DFT results

We ran GW (G0W0 from PBE) on Bi2S3 in R-3m (-1.5% biaxial strain in the (0001) plane) and found that its calculated band gap is 1.19 eV. Experiment gives unstrained Bi2S3 (Pnma) a band gap of 1.3 eV (298 K).
When SiSn in P63mc is calculated with HSE06@PBE, the calculated smallest direct gap is 0.706 eV.
We ran DFT (r2SCAN) on orthorhombic HfO8Zr3 in C222, orthorhombic (+3% biaxial strain in the (100) plane) (remark: doubtful) and found that its hole mass (harmonic mean over directions) is 2.030 m_e.
When tetragonal titanium dioxide (TiO2) in P42/mnm, tetragonal (on the lattice of SnO2) is calculated with DFT (PBEsol) (remark: doubtful), the elastic constant C12 is 33.72 GPa, the Poisson's ratio (Hill average) is 0.181 and the longitudinal speed of sound in a polycrystal is 7.450 km/s. Experiment gives unstrained TiO2 (P42/mnm) a Poisson's ratio of 0.28 (296 K, purity 99.6%, sample density 4.01 g/cm3). Experiment gives unstrained TiO2 (rutile, P42/mnm) a C12 of 176 GPa (single crystal, 293 K) and a longitudinal speed of sound of 9.27 km/s (polycrystal).
When tetragonal SSn2Te in P4/nmm, tetragonal (at 3 GPa) is calculated with DFT (r2SCAN), the lattice constant a is 4.261 Å, the lattice constant c is 11.93 Å, the density is 6.091 g/cm³, the mean distance to the nearest neighbour is 2.854 Å and the mean distance from the Sn site to its 6 nearest neighbours is 3.006 Å.
We ran DFT (PBEsol) on orthorhombic titanium orthosilicate (TiSiO4) in C2221, orthorhombic (on the lattice of GeSiO4) and found that its hole mass (harmonic mean over directions) is 2.829 m_e.
We ran DFT (PBE) on CsRbLi4Cl6 in C2/m and found that its hole mass (harmonic mean over directions) is 1.276 m_e.
When vacancy-ordered double perovskite rubidium hexabromostannate in Fm-3m, cubic (at 4 GPa) is calculated with SevenNet-0+D3(BJ) (machine-learned potential), the volume is 28.6 Å³ per atom.
When trigonal CrN3TiZr in P3m1, trigonal is calculated with DFT (PBEsol) (remark: not the ground state), the calculated band gap is 0.00 eV.
We ran DFT (PBE) on GeSb2S4 in I-4m2 (at 2 GPa) and found that its volume is 22.8 Å³ per atom.
We ran DFT (PBE) on Cd4SeTe3 in P3m1 and found that its hole mass (harmonic mean over directions) is 0.131 m_e.
We ran PBE+D3(BJ) on rhombohedral HfSSe in R3m, rhombohedral (on the lattice of ReSSe) and found that its density of states within about 0.2 eV of the Fermi level is 0.799 states/eV per atom and its mean Fermi velocity is 3.158 10⁵ m/s.